Calculated properties

At the DFT (PBEsol) level, PtAs2 (platinum diarsenide) [Pnnm, No. 58] (in the NiAs2 lattice) shows a mean distance to the nearest neighbour of 2.338 Å and a mean distance from the Pt site to its 6 nearest neighbours of 2.376 Å.
At the DFT (PBEsol) level, the titanium niobium germanide TiNbGe2 [Cmmm, No. 65] (strained +1.2% in shear between [010] and [001]) shows a mean distance to the nearest neighbour of 2.596 Å, a shortest distance from Ti to its first shell of neighbours of 2.577 Å and a longest distance from Ti to its first shell of neighbours of 2.577 Å.
At the DFT (r2SCAN) level, filled skutterudite Ru4LaP12 (+1% axial strain along [001] at fixed cross-section) shows a mean distance to the nearest neighbour of 2.364 Å, a shortest distance from Ru to its first shell of neighbours of 2.368 Å and a longest distance from Ru to its first shell of neighbours of 2.378 Å.
At the DFT (PBEsol) level, Ta3Al intermetallic [Pm-3n, No. 223] (in the W3Al lattice) shows a mean distance to the nearest neighbour of 2.550 Å and a mean distance from the Ta site to its 14 nearest neighbours of 2.879 Å.
At the DFT (PBEsol) level, the titanium niobium molybdenum nitride TiNb2MoN4 [P-3m1, No. 164] (-1.5% biaxial (0001) strain at constant perpendicular cell length) shows a mean distance to the nearest neighbour of 2.155 Å, a shortest distance from Nb to its first shell of neighbours of 2.174 Å and a longest distance from Nb to its first shell of neighbours of 2.174 Å.
According to DFT (PBEsol), ordered ScGa0.5Al0.5O3 [R3, No. 146] (+3% biaxial (0001) strain at constant perpendicular cell length) has a mean distance to the nearest neighbour of 1.992 Å, a shortest distance from Al to its first shell of neighbours of 1.943 Å and a longest distance from Al to its first shell of neighbours of 2.021 Å.
At the DFT (PBEsol) level, a nanosheet of hafnium vanadium selenide HfVSe4 (uniaxial strain of +1% parallel to the shortest primitive vector, no Poisson relaxation) shows a mean distance to the nearest neighbour of 2.543 Å, a height between the outermost atoms of 3.212 Å, a shortest distance from Hf to its first shell of neighbours of 2.628 Å and a longest distance from Hf to its first shell of neighbours of 2.630 Å.
At the DFT (PBE) level, BiSbSeTe2 [Imm2, No. 44] (+2.25% axial strain along [100] at fixed cross-section) shows a mean distance to the nearest neighbour of 3.075 Å, a shortest distance from Sb to its first shell of neighbours of 2.940 Å and a longest distance from Sb to its first shell of neighbours of 3.412 Å.